Simulation summary

compound	space group	case	theory	remark	result
RhSi	#62	atomic site-swapping disorder, chemical long-range order 0.76 on a scale from 0 for random to 1 for ordered, stationary atoms, mean over directions	PBEsol + Kubo-Greenwood	not checked against measurements; the host has few or slow carriers, so it may be off severalfold; the lattice partly rebuilt itself on relaxing; a cell changed shape, which a film might not allow	residual resistivity ρ0 273 micro-ohm cm
Ta2N	P-3m1	randomly placed O atoms on N sites, 6.1 per 100 lattice sites, or 18% of the N sites, atoms at rest, averaged over directions	r2SCAN + Kubo-Greenwood on PBEsol geometries	not checked against measurements; the extrapolation to zero broadening is over 20% unsure; a cell changed shape, which a film might not allow	residual resistivity ρ0 13.0 micro-ohm cm; ρ_res/c (c = defect concentration) 2.1 μΩ cm per % of sites
Ir	#225	Al randomly substituted for Ir, concentration of 5.8 per 100 host sites, no thermal vibrations, isotropic average	PBEsol + Kubo-Greenwood	not checked against measurements; spin-orbit coupling, which is left out, would probably raise it	residual resistivity ρ0 23.5 micro-ohm cm; ρ_res/c (c = defect concentration) 4.1 μΩ cm per % of sites
TaC with an amorphous structure	-	melt-quenched, static structure	PBEsol + Kubo-Greenwood	the same calculation in r2SCAN missed its lab check on glasses; some light atoms bonded to each other; a learned potential made the glass	residual resistivity ρ0 210 micro-ohm cm
MoSi₂	#139	Mo randomly substituted for Si, 5% of Si sites, equivalent to 3.2 per 100 total lattice sites, no thermal vibrations, isotropic average	LDA + Kubo-Greenwood on PBEsol geometries	not checked against measurements; the true value may be far higher, owing to localization; the host has few or slow carriers, so it may be off severalfold; run without spin, though such a defect may be magnetic	residual resistivity ρ0 379 micro-ohm cm; ρ_res/c (c = defect concentration) 120 μΩ cm per % of sites
CuAl	C2/m	randomly placed Cu atoms on Al sites, 3.0 per 100 lattice sites, or 6% of the Al sites, atoms at rest, averaged over directions	LDA + Kubo-Greenwood on PBEsol geometries	not checked against measurements; the extrapolation to zero broadening is over 20% unsure; may be somewhat high, as the method gives the perfect crystal a resistivity too	residual resistivity ρ0 6.2 micro-ohm cm; ρ_res/c (c = defect concentration) 2.1 μΩ cm per % of sites
TaSi2	P6222	randomly placed Si atoms on Ta sites, 5.8 per 100 lattice sites, or 17% of the Ta sites, atoms at rest, averaged over directions	PBEsol + Kubo-Greenwood	not checked against measurements; many defects may have changed form on relaxing	residual resistivity ρ0 162 micro-ohm cm; ρ_res/c (c = defect concentration) 28 μΩ cm per % of sites
ScAl	Pm-3m	randomly placed Sc vacancies, 6.1 per 100 lattice sites, or 12% of the Sc sites, atoms at rest, averaged over directions	r2SCAN + Kubo-Greenwood on PBEsol geometries	not checked against measurements	residual resistivity ρ0 98.8 micro-ohm cm; ρ_res/c (c = defect concentration) 16 μΩ cm per % of sites
Mo2N	I41/amd	randomly placed Al atoms on Mo sites, 6.2 per 100 lattice sites, or 9% of the Mo sites, atoms at rest, averaged over directions	r2SCAN + Kubo-Greenwood on PBEsol geometries	not checked against measurements; the perfect host distorts too; even the perfect host changes shape in PBEsol, so it may not keep this structure	residual resistivity ρ0 103 micro-ohm cm; ρ_res/c (c = defect concentration) 16 μΩ cm per % of sites
IrAl	Pm-3m	randomly placed interstitial H atoms, 11.8 per 100 lattice sites, atoms at rest, averaged over directions	LDA + Kubo-Greenwood on PBEsol geometries	not checked against measurements; over 15% unsure, as the sampled cells differ; spin-orbit coupling, which is left out, would probably raise it; a cell changed shape, which a film might not allow; not fully relaxed	residual resistivity ρ0 43.5 micro-ohm cm; ρ_res/c (c = defect concentration) 3.7 μΩ cm per % of sites
Al₃Ir with an amorphous structure	-	melt-quenched, static structure	PBEsol + Kubo-Greenwood	the same calculation in r2SCAN missed its lab check on glasses; a learned potential made the glass	residual resistivity ρ0 212 micro-ohm cm
WSi₂	#139	Ge randomly substituted for Si, 18% of Si sites, equivalent to 12.2 per 100 total lattice sites, no thermal vibrations, isotropic average	PBEsol + Kubo-Greenwood	not checked against measurements; the extrapolation to zero broadening is over 20% unsure; the cells have too few levels near the Fermi level for a sure extrapolation; unreliable and perhaps mostly an artifact, as the method gives even the perfect crystal a sizable resistivity; the host has few or slow carriers, so it may be off severalfold	residual resistivity ρ0 3.0 micro-ohm cm; ρ_res/c (c = defect concentration) 0.25 μΩ cm per % of sites
NiAl	Pm-3m	randomly placed interstitial C atoms, 6.1 per 100 lattice sites, begun on the site that a learned potential chose, atoms at rest, averaged over directions	PBEsol + Kubo-Greenwood	not checked against measurements; the interstitials may not be on their most stable site; another site could change it twofold or more; many interstitials left their starting site	residual resistivity ρ0 86.8 micro-ohm cm; ρ_res/c (c = defect concentration) 14 μΩ cm per % of sites
Pd2Si	P-62m	randomly placed interstitial O atoms, 3.2 per 100 lattice sites, atoms at rest, averaged over directions	r2SCAN + Kubo-Greenwood on PBEsol geometries	not checked against measurements; part may come from the host's own distortion; many defects may have changed form on relaxing; a cell changed shape, which a film might not allow	residual resistivity ρ0 117 micro-ohm cm; ρ_res/c (c = defect concentration) 37 μΩ cm per % of sites
PdSi	Pnma	randomly placed Pd vacancies, 6.2 per 100 lattice sites, or 12% of the Pd sites, atoms at rest, averaged over directions	LDA + Kubo-Greenwood on PBEsol geometries	not checked against measurements; a cell changed shape, which a film might not allow	residual resistivity ρ0 84.3 micro-ohm cm; ρ_res/c (c = defect concentration) 13 μΩ cm per % of sites
CuAl2	I4/mcm	randomly placed Cu atoms on Al sites, 2.9 per 100 lattice sites, or 4% of the Al sites, atoms at rest, averaged over directions	r2SCAN + Kubo-Greenwood on PBEsol geometries	not checked against measurements	residual resistivity ρ0 6.6 micro-ohm cm; ρ_res/c (c = defect concentration) 2.3 μΩ cm per % of sites
Mo₈₀C₂₀ with an amorphous structure	-	melt-quenched, static structure	PBEsol + Kubo-Greenwood	the same calculation in r2SCAN missed its lab check on glasses; a learned potential made the glass	residual resistivity ρ0 118 micro-ohm cm
NiSi₂	#225	C randomly substituted for Si, 18% of Si sites, equivalent to 12.1 per 100 total lattice sites, no thermal vibrations, isotropic average	LDA + Kubo-Greenwood on PBEsol geometries	not checked against measurements; the lattice partly rebuilt itself on relaxing; a cell changed shape, which a film might not allow; not fully relaxed	residual resistivity ρ0 180 micro-ohm cm; ρ_res/c (c = defect concentration) 15 μΩ cm per % of sites
W₃₆Si₅₄N₁₀ with an amorphous structure	-	melt-quenched, static structure	r2SCAN + Kubo-Greenwood on PBEsol geometries	this method missed its lab check on glasses; the true value may be far higher, owing to localization; such Si-rich glasses come out far too low; a learned potential made the glass	residual resistivity ρ0 307 micro-ohm cm
Mo₃Al with an amorphous structure	-	melt-quenched, static structure	LDA + Kubo-Greenwood on PBEsol geometries	the same calculation in r2SCAN missed its lab check on glasses; a learned potential made the glass	residual resistivity ρ0 129 micro-ohm cm
TiSi₂	#63	random distribution of silicon vacancies, 5% of Si sites, equivalent to 3.0 per 100 total lattice sites, no thermal vibrations, isotropic average	r2SCAN + Kubo-Greenwood on PBEsol geometries	not checked against measurements	residual resistivity ρ0 128 micro-ohm cm; ρ_res/c (c = defect concentration) 42 μΩ cm per % of sites
CoAl with an amorphous structure	-	melt-quenched, begun with parallel moments, atoms at rest, two spin channels in parallel	PBEsol + Kubo-Greenwood	this method missed its lab check on glasses; spin mixing could raise it; a learned potential made the glass	residual resistivity ρ0 170 micro-ohm cm
W₅Si₃	#140	random distribution of silicon vacancies, 17% of Si sites, equivalent to 6.2 per 100 total lattice sites, no thermal vibrations, isotropic average	PBEsol + Kubo-Greenwood	not checked against measurements; spin-orbit coupling, which is left out, would probably raise it	residual resistivity ρ0 100 micro-ohm cm; ρ_res/c (c = defect concentration) 16 μΩ cm per % of sites
Ta	Im-3m	randomly placed interstitial C atoms, 12.0 per 100 lattice sites, atoms at rest, averaged over directions	r2SCAN + Kubo-Greenwood on PBEsol geometries	not checked against measurements	residual resistivity ρ0 65.7 micro-ohm cm; ρ_res/c (c = defect concentration) 5.5 μΩ cm per % of sites
Cu	#225	randomly distributed C interstitials, concentration of 2.9 per 100 host sites, no thermal vibrations, isotropic average	LDA + Kubo-Greenwood on PBEsol geometries	not checked against measurements	residual resistivity ρ0 21.5 micro-ohm cm; ρ_res/c (c = defect concentration) 7.5 μΩ cm per % of sites
Ru₃₅Si₆₅ with an amorphous structure	-	melt-quenched, static structure	LDA + Kubo-Greenwood on PBEsol geometries	the same calculation in r2SCAN missed its lab check on glasses; the true value may be far higher, owing to localization; such Si-rich glasses come out far too low; a learned potential made the glass	residual resistivity ρ0 608 micro-ohm cm
NiSi	Pnma	randomly placed interstitial C atoms, 3.1 per 100 lattice sites, begun on the site that a DFT search chose, atoms at rest, averaged over directions	LDA + Kubo-Greenwood on PBEsol geometries	not checked against measurements; the interstitials may not be on their most stable site; another site could change it twofold or more	residual resistivity ρ0 72.0 micro-ohm cm; ρ_res/c (c = defect concentration) 23 μΩ cm per % of sites
AlRh	#221	randomly distributed O interstitials, concentration of 2.8 per 100 host sites, no thermal vibrations, isotropic average	r2SCAN + Kubo-Greenwood on PBEsol geometries	not checked against measurements	residual resistivity ρ0 75.1 micro-ohm cm; ρ_res/c (c = defect concentration) 27 μΩ cm per % of sites
Mo	Im-3m	randomly placed P atoms on Mo sites, 6.0 per 100 lattice sites, atoms at rest, averaged over directions	PBEsol + Kubo-Greenwood	not checked against measurements	residual resistivity ρ0 44.1 micro-ohm cm; ρ_res/c (c = defect concentration) 7.4 μΩ cm per % of sites
amorphous Ru80O20	-	melt-quenched, atoms at rest	r2SCAN + Kubo-Greenwood on PBEsol geometries	this method missed its lab check on glasses; a learned potential made the glass	residual resistivity ρ0 127 micro-ohm cm
CoSi	#198	random distribution of cobalt vacancies, 12% of Co sites, equivalent to 6.2 per 100 total lattice sites, no thermal vibrations, isotropic average	r2SCAN + Kubo-Greenwood on PBEsol geometries	not checked against measurements; unreliable and perhaps mostly an artifact, as the method gives even the perfect crystal a sizable resistivity; the host has few or slow carriers, so it may be off severalfold	residual resistivity ρ0 365 micro-ohm cm; ρ_res/c (c = defect concentration) 58 μΩ cm per % of sites
Zr₂Si	#140	random distribution of silicon vacancies, 19% of Si sites, equivalent to 6.2 per 100 total lattice sites, no thermal vibrations, isotropic average	PBEsol + Kubo-Greenwood	not checked against measurements	residual resistivity ρ0 96.2 micro-ohm cm; ρ_res/c (c = defect concentration) 16 μΩ cm per % of sites